La6CoIr2 (P21/c), 193Ir Mössbauer spectrum by r²SCAN -> Ir IS vs. Ir metal 3.04 mm/s
CoIr2Ta (P4/mmm), iridium-193 Mössbauer spectra by r²SCAN -> Ir IS vs. Ir metal 0.90 mm/s
Ga4IrLaRh2 (R-3m), iridium-193 Mössbauer spectra by r²SCAN -> Ir IS vs. Ir metal -1.08 mm/s
F6IrTl (R-3), iridium-193 Mössbauer spectra by r²SCAN -> Ir IS vs. Ir metal -0.44 mm/s
BIr2MgRh (P4/mmm), iridium-193 Mössbauer spectra by r²SCAN -> Ir IS vs. Ir metal -0.41 mm/s
CaIr4Si4Zr (P4/mmm), iridium-193 Mössbauer spectra by r²SCAN -> Ir IS vs. Ir metal -0.09 mm/s
Al2Co2FeIr2Ti (P-4m2), iridium-193 Mössbauer spectra by r²SCAN -> Ir IS vs. Ir metal 1.08 mm/s
InIr2RhSn2Y3 (Amm2), iridium-193 Mössbauer spectra by r²SCAN -> Ir IS vs. Ir metal 1.05 mm/s
Y5Rh4Ir (P4/mmm), 193Ir Mössbauer spectrum by r²SCAN -> Ir IS vs. Ir metal 1.50 mm/s
ZrIrCu2 (I4/mmm), 193Ir Mössbauer spectrum by r²SCAN -> Ir IS vs. Ir metal 1.04 mm/s
Ir2MgNb (I4/mmm), iridium-193 Mössbauer spectra by r²SCAN -> Ir IS vs. Ir metal 0.81 mm/s
CoIrMg (Imma), iridium-193 Mössbauer spectra by r²SCAN -> Ir IS vs. Ir metal 1.25 mm/s
BBa2Ge2Ir2 (C2/m), iridium-193 Mössbauer spectra by r²SCAN -> Ir IS vs. Ir metal 0.87 mm/s
CuIr2Zn (C2/m), iridium-193 Mössbauer spectra by r²SCAN -> Ir IS vs. Ir metal 0.01 mm/s
CuIrRuSi (F-43m), iridium-193 Mössbauer spectra by r²SCAN -> Ir IS vs. Ir metal -0.62 mm/s, ΔEQ(Ir) 0.00 mm/s
Mn2NiIr (I-4m2), 193Ir Mössbauer spectrum by r²SCAN -> Ir IS vs. Ir metal 0.98 mm/s